Computed values

Calculations on Ge2 La1 Ni1 (Cmcm) with DFT (r2SCAN) yield a D_calc of 7.36 g/cm^3, a decomposition energy (negative if stable) of -47 meV per atom, an energy of cohesion of 4.90 eV per atom and a density of states at the Fermi level of 0.45 per eV per atom. With DFT (r2SCAN), we obtain for Li1 Mo2 Ni7 (C2/m) a D_calc of 8.74 g/cm^3, a decomposition energy (negative if stable) of 58 meV per atom, an energy of cohesion of 4.53 eV per atom and a density of states at the Fermi level of 0.80 per eV per atom. Calculations on Ge1 Pr1 Ru1 (P4/nmm) with DFT (r2SCAN) yield a D_calc of 8.07 g/cm^3, a decomposition energy (negative if stable) of -30 meV per atom and a density of states at the Fermi level of 0.74 per eV per atom. With DFT (r2SCAN), we obtain for Ba1 O1 (P63/mmc) a D_calc of 6.08 g/cm^3, a decomposition energy (negative if stable) of 11 meV per atom and an energy of cohesion of 5.19 eV per atom. Experimentally, Ba1 O1 (Fm-3m) has a cohesive energy of 983 kJ/mol (298.15 K, enthalpy of atomisation at 298 K). Experimentally, Ba1 O1 (halite, Fm-3m) has a density of 6.09 g/cm³ (calculated from molar volume). With DFT (r2SCAN), we obtain for Cs2 F6 Ti1 (P-3m1) a D_calc of 4.27 g/cm^3, a decomposition energy (negative if stable) of -49 meV per atom and an energy of cohesion of 4.81 eV per atom. In experiments on it, the density is 4.1 g/cm³. Calculations on H1 Na1 O1 (Pnma) with DFT (r2SCAN) yield a D_calc of 2.24 g/cm^3, a decomposition energy (negative if stable) of -136 meV per atom and an energy of cohesion of 3.52 eV per atom. As measured, H1 Na1 O1 (Cmcm) has a density of 2.03 g/cm³ and a cohesive energy of 999.75 kJ/mol (enthalpy of atomisation at 298 K). Calculations on Cs1 Cu2 I3 (Cmcm) with r2SCAN+rVV10 yield a D_calc of 5.23 g/cm^3, a decomposition energy (negative if stable) of 6 meV per atom and an energy of cohesion of 2.96 eV per atom. When it is measured, the density is 5.01 g/cm³ (single crystal). Calculations on O5 Se1 U1 (P21/m) with r2SCAN+rVV10 yield a D_calc of 6.36 g/cm^3, a decomposition energy (negative if stable) of -28 meV per atom and an energy of cohesion of 5.51 eV per atom.